Calculated properties

crystal; space group; system; method; n-type Seebeck coefficient S (10¹⁹ cm⁻³, 900 K, CRTA) [μV K⁻¹]; conductivity effective mass m*_c for 10¹⁹ cm⁻³ n-type doping at 900 K [m0]; N_v*K* for 10¹⁹ electrons/cm³ at T = 900 K; maximum n-type power factor at 900 K (τ = 10 fs) [μW/(cm K²)]; best-axis power factor S²σ at optimal electron doping at 900 K for a relaxation time of 10 fs [μW/(cm K²)]; n-type PF_best/PF_worst at 900 K and the optimal doping for the best axis
Pb₂SSe; R3̄m; temperature: 900, bands: hse06, doping: 19; Boltzmann transport at a constant relaxation time (r2SCAN's bands fitted to HSE06's, with spin-orbit coupling); -202; 0.15; 3.0; 36.1; 36.3; 1.0
SeTe₂Zn₃; Imm2; temperature: 900, bands: hse06, doping: 19; Boltzmann transport at a constant relaxation time (r2SCAN's bands fitted to HSE06's, with spin-orbit coupling); -199; 0.17; 0.8; 19.7; 32.0; 2.6
In₄La₄O₁₁; P1; temperature: 900, bands: hse06, doping: 19; Boltzmann transport at a constant relaxation time (r2SCAN's bands fitted to HSE06's, with spin-orbit coupling); -477; 1.04; 1.5; 28.2; 72.8; 82.6
GaIn₃N₄; Cm; temperature: 900, bands: hse06, doping: 19; Boltzmann transport at a constant relaxation time (r2SCAN's bands fitted to HSE06's, with spin-orbit coupling); -172; 0.14; 0.7; 6.1; 6.5; 1.1